DFT results

[HISS] Si0.75Ge0.25(001)/SiO2 interface with Si0.75Ge0.25 pseudomorphically strained to Si, Si dangling bond (backed by two Si and one Ge, a model of the Pb1 centre) with added O near the interface, within Si0.75Ge0.25, 1.0 Å from interface no. 1 (remark: one site in one model; the site was built around H, so may be tight; a lower structure may be missing; the passivant also bonds to other atoms; its rebonding leaves an atom further out short of a bond; its depth differs with its charge; not checked against measurements): passivation reaction energy relative to O2 molecules, with the Fermi level at Si0.75Ge0.25 midgap (negative if exothermic) = -4.49 eV, passivation reaction energy (negative if exothermic) from H2O, releasing H2 (Fermi level at mid-gap of Si0.75Ge0.25) = -1.74 eV